Calculated properties

DD-r2SCAN predicts that a defect pair of an arsenic-on-nitrogen substitution and a missing nitrogen atom in GaN (gallium nitride) (spin state with total moment 1 μB for defect charge +2 and 0 μB for defect charge +1) (remark: one charge is never the lowest (negative U)) has a mass-weighted displacement ΔQ between the charge states (+2/+1) of 3.19 amu^½ Å and a largest displacement of an atom between the charge states (+2/+1) of 0.23 Å.
DFT-PBEsol gives the band of the Si-H stretch of SiH bonded to three Si (one mode per cell) at the reacting site after the step AsH3(g) → AsH2* + H* (at an adatom and the nearest rest atom (bare Si and bare Si)) on clean Si(111)(2×2) with adatoms (1.5 nm² surface cell) (remark: the product may have lower forms) a harmonic wavenumber of 2091 cm-1.
HSE06 (relaxed in HSE06) + transition-state theory with r2SCAN prefactors predicts that interstitial H in amorphous InGaZnO₄ (cooling rate of 3 × 10¹² K/s) (averaged over samples) (remark: a learned potential made the glass; the activation energy is too high, to judge by measurements) has a log10 of the defect's diffusivity in cm²/s (charge +1, at 100 °C) of -17.4 and a log10 of the defect's diffusivity in cm²/s (charge +1, at 200 °C) of -14.0.
HSE06 on r2SCAN geometries gives a Ga atom (bonded to 5 O; 3.87 Å from the defect) at an O vacancy holding one H (charge +1; as H on metal; the missing O was bonded to 3 Ga; nearest metals Ga at 1.6 Å, Ga at 2.8 Å, Ga at 2.9 Å, In at 3.1 Å and Ga at 3.5 Å) in a-In-Ga-O (cation ratio In:Ga = 1:2) (remark: such values missed their lab check; a learned potential made the glass) a quadrupole coupling C_Q of ⁷¹Ga of 12.2 MHz.
r2SCAN+rVV10 predicts that the reaction O-H* + O-VO(OiPr)2* → (O)2VO(OiPr)* + iPrOH (later ligand exchange; following O-H* + VO(OiPr)3 → O-VO(OiPr)2* + iPrOH; the grafted V is bonded to one O of the surface) on OH-covered a-SiO₂ with 4.1 OH nm⁻² (1.45 nm² supercell) (remark: one patch of a glass that a learned potential made) has a length of the new V-O bond in the product of 1.82 Å.
DFT (r2SCAN) gives an extra Ta atom in amorphous Ta40W35Si25 (relaxed from the largest voids, mean over sites) (remark: this method missed its lab check; a learned potential made the glass; other atoms move most in some hops; some hops don't start from their lowest state; the glass settled further at some sites; single hops understate the barrier to diffusion) a barrier of the easiest single hop of 1.55 eV.
HSE06 ΔSCF on r2SCAN+rVV10 geometries gives a C atom (bonded to N and 3 C; C-N 1.50 Å, C-C 1.53 Å) of intact adsorbed W(NtBu)2(NMe2)2 on pristine β-Si₃N₄(0001) (adsorbate coverage of 0.67 per nm²) (remark: not checked against measurements; the surface is metastable, as it has a lower form; partly dissociated, with a bond stretched by over 18%) a core-level C 1s binding-energy shift (relative to C bonded to N and 3 C in gaseous W(NtBu)2(NMe2)2) of 0.43 eV.
RPBE//r2SCAN+rVV10 predicts that the reaction Zn(PMe3)* + 2 F* → ZnF2(PMe3)(g) at the added Zn atom (originally bonded to 5 F) on ZnF₂(110) with a single extra ZnF₂ formula unit (1.65 nm² supercell) (remark: not checked against measurements; a state may be metastable) has a desorption energy of the etch product of 1.40 eV.
DFT-PBEsol gives monoclinic ZrO₂ (P21/c) alloyed with Ga and V at 3.12% and 3.12% of the metal sites, respectively (zero external stress, random alloy modelled by one Zr₃₀GaVO₆₄ SQS) (remark: not checked against measurements) a shortest edge of the pseudocubic cell of 5.118 Å, a middle edge of the pseudocubic cell of 5.169 Å and a longest edge of the pseudocubic cell of 5.316 Å.
rev-vdW-DF2 gives the band of the antisymmetric Mo-O stretch of O bonded to two Hf and Mo (mixed with the symmetric Hf-O stretch of O bonded to two Hf and Mo; the lower in wavenumber of 2 such; one mode per cell) at the reacting site after the step O-H* + O-MoO2Cl* → (O)2MoO2* + HCl (earlier: MoO2Cl2 binds at O-H and loses Cl as HCl) on hydroxylated m-HfO₂(001) (7.6 μ-OH per nm²) (1.1 nm² surface cell) (remark: not checked against measurements; the product may have lower forms; less sure, as it couples to atoms that were held) an infrared intensity (per cell, field normal to the surface) of 2.8 km/mol.
r2SCAN ΔSCF on r2SCAN+rVV10 geometries predicts that an N atom (in C4H12NSi; bonded to 2 C and Si; accepting an H bond from O) of the adsorbed product of the step O-H* + SiH2(NEt2)2 → O-SiH2(NEt2)* + HNEt2 on Ge(100)-(2×1) with every dimer capped by one OH and one H, the OH groups aligned on one side of the row (adsorbate coverage of 0.78 per nm²) (remark: its lab check passed, but had no case like this; the product may have lower forms) has a core-level N 1s binding energy (from the vacuum level of the adsorbate-free surface, calibrated to one measured line) of 403.26 eV.
DFT (r2SCAN) predicts that a •C≡Si3 center with Cl added close to the interface of Al₂O₃ with (0001)-oriented 4H-SiC (interface 2 (Al₂O₃ on the carbon face, (0001̄), of 4H-SiC), 1.1 Å into the 4H-SiC) (remark: one site in one model; a lower structure may be missing; the passivant doesn't stay bonded at the defect; the defect moves or rebonds away from this site; its depth differs with its charge; the same calculation in HSE06 missed its lab check) has a transition level above valence band of 4H-SiC (-1/-2) of 1.24 eV.
HSE06 on r2SCAN+rVV10 geometries gives non-polar orthorhombic (Pbcn) HfO2 with N on 3.12% of the anion sites and H on 3.12% of the anion sites (stress-free, Hf32O60N2H2 cell) (remark: not checked against measurements) a theoretical band gap (counting any defect levels) of 5.27 eV.
r2SCAN-D4/SMD//B3LYP-D4 with no outer waters predicts that the aqueous equilibrium [Hf(C2H3O2)(OH)(H2O)4]²⁺ + C2H4O2 ⇌ [Hf(C2H3O2)2(H2O)4]²⁺ + H2O (ligand, in any protonation state: acetate) (remark: not checked against measurements, and ωB97M-V/SMD's mean absolute error on binding constants is 9.3 log units) has a log10 of the equilibrium constant at 25 °C of 1.9.
B3LYP-D4/C-PCM gives the first transition state in the aqueous cleavage of the Ti-N bond of Ti(OH)₃-NHTi(OH)₃ (a cluster model of the oxidised surface of a nitride of Ti) by NH₃ (3 further explicit waters, etchant at 1 mol/L, a path on which the metal first binds the new group; at this point: Ti-N forms) a magnitude of the imaginary frequency of 90 cm-1 and a Ti-N distance (forming bond) of 2.739 Å.
transition-state theory on rev-vdW-DF2 with r2SCAN+rVV10's prefactor gives a single In adatom on bare monoclinic ZrO2(-111) (remark: the same calculation in r2SCAN+rVV10 missed its lab check on barriers) a rate per path of hopping in the easiest direction (25 °C) of 1.1e+07 s⁻¹, a rate per path of hopping in the easiest direction (100 °C) of 1.3e+08 s⁻¹, a rate per path of hopping in the easiest direction (250 °C) of 2.1e+09 s⁻¹ and a rate per path of hopping in the easiest direction (400 °C) of 1e+10 s⁻¹.
LAK on r2SCAN geometries predicts that an O atom (bonded to 3 Ga at 1.84 to 2.05 Å) in amorphous Ga-Zn oxide (Ga:Zn = 1:2) (defect-free, quenched sample 5) (remark: such values missed their lab check; a learned potential made the glass) has a quadrupole coupling C_Q of ¹⁷O of 4.28 MHz.
r2SCAN on r2SCAN+rVV10 geometries gives one HF molecule in As₂Se₃ in non-crystalline form (lowest-energy site in one cell, centered 2.96 Å from the nearest atom of the pristine glass, shortest contact H–Se 2.20 Å) (remark: not checked against measurements; a learned potential made the glass) a solution energy (from the free gas, negative if bound) of -0.43 eV.
G0W0@ωB97X-D3(BJ)//ωB97X-D3(BJ) predicts that gaseous FeF2(CO) (name: carbonyldifluoroiron) (remark: not checked against measurements) has a binding energy of occupied level 7 (counted from the highest, with levels of like energy grouped) of 13.7 eV, a binding energy of occupied level 8 (counted from the highest, with levels of like energy grouped) of 14.0 eV, a binding energy of occupied level 9 (counted from the highest, with levels of like energy grouped) of 14.1 eV, a binding energy of occupied level 10 (counted from the highest, with levels of like energy grouped) of 15.1 eV, a binding energy of occupied level 11 (counted from the highest, with levels of like energy grouped) of 15.4 eV and a binding energy of occupied level 12 (counted from the highest, with levels of like energy grouped) of 16.4 eV.
RPBE//rev-vdW-DF2 predicts that the reaction RhCp(CO)2* → RhCp(CO)* + CO* on Rh(211) precovered with 7.9 NH per nm² (1.78 nm² cell) (remark: the barrier may be too high, as the path starts above the reactants' lowest state) has an energy of the transition state relative to the gas-phase reactant of 0.67 eV and an energy of the transition state less that on the clean surface, both relative to the gas of 3.12 eV.
HSE06-D3//r2SCAN+rVV10 gives H₂O₂ on the unpassivated (111) face of bixbyite-phase Y₂O₃ (coverage 0.52 per nm², reacted: split into O2H (on Y) and H (on O), 1 O-H bond opened) (remark: other products may be lower) a reactive adsorption energy from the gas (negative if exothermic) of -2.78 eV.
DFT-PBEsol gives BaZrO₃ (barium zirconate) [#221] (cubic perovskite (Pm-3m)) a lattice constant a of 4.182 Å.
HSE06 (relaxed in HSE06) predicts that self-trapped holes (a peroxide at charge +2) in amorphous In-Ga-Zn oxide (In:Ga:Zn = 1:1:2) (remark: a learned potential made the glass; not checked against measurements, and a related check on crystals missed) has a standard deviation over sites at the top of the valence band of the transition level (+1/0) of 0.15 eV, a standard deviation over sites at the top of the valence band of the transition level above valence band (+2/0) of 0.13 eV and a standard deviation over sites at the top of the valence band of the transition level above valence band (+1/0) of 0.15 eV.
r2SCAN on HSE06 geometries gives an antimony-on-lanthanum substitution in hexagonal lanthanum oxide [#164] (charge +1, spin 1/2, about C3v symmetry, nucleus: Sb with 4 O at 1.99 Å, part of the defect and with the most spin) (remark: this charge is never the stable one; the isotropic part lacks core polarization; in a test radical the isotropic part was over 25% off the all-electron value) an isotropic ¹²¹Sb hyperfine coupling a of 7740 MHz and an axial ¹²¹Sb hyperfine coupling b (A∥ = a + 2b) of 182 MHz.